Computed values

r2SCAN+rVV10 with HSE06 band edges predicts that a rhombohedral B$_6$P(0001)/SiC(111)B [F$\bar{4}$3m] heterostructure, coincidence cell 2 has a valence offset (film less substrate) of 0.169 eV and a conduction offset (film less substrate) of 1.15 eV.
r2SCAN+rVV10 with HSE06 band edges gives a C-type Dy$_2$O$_3$(110)/orthorhombic RuSb$_2$(110) heterostructure (remark: 4f levels left out) a valence offset (film less substrate) of -2.82 eV and a conduction offset (film less substrate) of 2.15 eV.
r2SCAN+rVV10 predicts that fcc Pd(111) on tetragonal MoO$_2$(101) has a work of separation of 2.55 J/m² and a shortest distance across of 2.11 Å.
RPBE against the same mixture relaxed again gives Co$_3$Si$_5$P (space group P$\bar{3}$m1, #164) (compare: mixture) an energy in RPBE above the mixture of its competing phases of 42 meV per atom.
r2SCAN+rVV10 gives AlB2-type ThNi$_2$(10$\bar{1}$1) on cubic SrO(100) (remark: this method failed a lab check: work of separation) a work of separation of 0.963 J/m².
r2SCAN+rVV10 predicts that bilayer PtSe2 has a normal stiffness of 40.0 GPa/nm, a shear stiffness of 36.0 GPa/nm and a gap between the layers' outermost nuclei of 2.80 Å.
r2SCAN+rVV10 predicts that cubic NaCl(100) on zinc-blende ZnTe(100) has a work of separation of 0.238 J/m², a shortest distance across of 2.59 Å and an interface dipole of -1.35 eV.
r²SCAN gives a film of Pt$_3$Cu on a-Al$_2$O$_3$ (remark: a learned potential made the glass; this method failed a lab check: effective work function on HfO₂) an effective work function of 5.23 eV.
r2SCAN+rVV10 with HSE06 band edges predicts that a cubic SrF$_2$(110)/β-K$_2$SO$_4$(100) heterostructure, coincidence cell 2 has a valence offset (film less substrate) of -1.73 eV and a conduction offset (film less substrate) of -0.240 eV.
r2SCAN+rVV10 predicts that hexagonal CaTa$_4$O$_{11}$(10$\bar{1}$2) on hexagonal WS$_2$(0001) has a work of separation of 0.237 J/m², a shortest distance across of 2.85 Å and an interface dipole of 0.706 eV.
r2SCAN+rVV10 with HSE06 band edges gives a cubic GaP(110)/palmierite-type Sr$_3$V$_2$O$_8$(01$\bar{1}$2) heterostructure a valence offset (film less substrate) of 3.41 eV and a conduction offset (film less substrate) of 0.394 eV.
r2SCAN+rVV10 predicts that Fm-3m VN(100) on Pm-3m SrTiO3(100) (remark: this method failed a lab check: work of separation) has a work of separation of 2.12 J/m².
r2SCAN+rVV10 with HSE06 band edges predicts that Fm-3m CaSe(100) on Pm-3m Mg3NF3(100) has a valence offset (film less substrate) of 1.27 eV and a conduction offset (film less substrate) of -1.36 eV.
r2SCAN+rVV10 predicts that orthorhombic SrSnO$_3$(010) on cubic InP(100), coincidence cell 2 has a work of separation of 1.63 J/m², a shortest distance across of 2.13 Å and an interface dipole of 0.0872 eV.
HSE06 with spin–orbit coupling gives the In$_{0.3125}$Ga$_{0.6875}$As$_{0.75}$Sb$_{0.25}$/In$_{0.25}$Al$_{0.75}$As$_{0.375}$Sb$_{0.625}$ interface (substrate: InP(001)) an electron barrier from the first layer into the second of 0.830 eV, a hole barrier from the first layer into the second of -0.0549 eV, a theoretical first layer's gap of 0.495 eV and a theoretical second layer's gap of 1.27 eV.
r²SCAN gives GaIr$_6$Ta(110) (space group Fm$\bar{3}$m, #225) a work function of 4.68 eV.
r2SCAN+rVV10 with HSE06 band edges gives a cubic CdTe(100)/monoclinic Ag$_2$SiS$_3$(001) heterostructure a valence offset (film less substrate) of 0.961 eV and a conduction offset (film less substrate) of -0.255 eV.
r2SCAN+rVV10 gives fcc Au(111) on hexagonal CdSe(0001)A (remark: this method failed a lab check: work of separation) a work of separation of 1.04 J/m².
HSE06 with spin–orbit coupling predicts that Si/Ge0.96875Sn0.03125 on Si0.955Ge0.045(110) has an electron barrier from the first layer into the second of 0.0746 eV, a hole barrier from the first layer into the second of -1.13 eV, a theoretical first layer's gap of 1.11 eV and a theoretical second layer's gap of 0.0581 eV.
r2SCAN+rVV10 predicts that Pnma Nb2C(100) on R-3 BaSnF6(11-20), fit 2 (remark: this method failed a lab check: work of separation) has a work of separation of 2.70 J/m².
r2SCAN with HSE06 band edges gives a Eu/ZnS(110) Schottky contact (remark: this method failed a lab check: a barrier's change between two contacts on one III–V crystal; this method failed a lab check: a barrier's change between two nitrides or other such compounds on Si or Ge) an electron barrier of 0.871 eV and a hole barrier of 2.49 eV.
r2SCAN+rVV10 with HSE06 band edges gives a cubic ZnSe(110)/cubic ZnAl$_2$O$_4$(110) heterostructure a valence offset (film less substrate) of 2.67 eV and a conduction offset (film less substrate) of -1.03 eV.
r2SCAN+rVV10 with HSE06 band edges predicts that a tetragonal Ti$_5$Si$_4$(001) contact to cubic Rb$_2$O(100) (remark: this method failed a lab check: a barrier's change between two metals on one substrate) has an electron barrier of 0.900 eV and a hole barrier of 1.85 eV.
HSE06 with spin–orbit coupling predicts that the In$_{0.375}$Ga$_{0.625}$As$_{0.875}$Sb$_{0.125}$/In$_{0.25}$Al$_{0.75}$As$_{0.5}$Sb$_{0.5}$ interface (substrate: InP(001)) has an electron barrier from the first layer into the second of 0.909 eV, a hole barrier from the first layer into the second of 0.0340 eV, a theoretical first layer's gap of 0.502 eV and a theoretical second layer's gap of 1.44 eV.